DFT results

1. Mn4NCl5 (P31m, #157): r2SCAN+U E_f -1.26 eV per atom
2. Ba5SnBr6 (C2/m, #12): r2SCAN+rVV10 E_f -2.02 eV per atom
3. TaCoAs (Pnma, #62): PBE E_f -0.41 eV per atom
4. NaCuS (Pnma, #62): HSE06 E_f -0.81 eV per atom
5. Ti4Mo2HgSb (Pmmm, #47): r2SCAN E_f -0.14 eV per atom
6. lithium tungsten oxide (I-42d, #122): r2SCAN E_f -2.40 eV per atom; vs observed: Li2WO4 (R-3): formation enthalpy -1603 kJ/mol
7. Na2CuSb (Cmcm, #63): r2SCAN E_f -0.38 eV per atom
8. Rb3NiPd2F9 (P-3m1, #164): PBE+U E_f -2.28 eV per atom